Computed values

anti-Ruddlesden–Popper Ba4As2O (I4/mmm) by r2SCAN+rVV10 => theoretical band gap 0.93 eV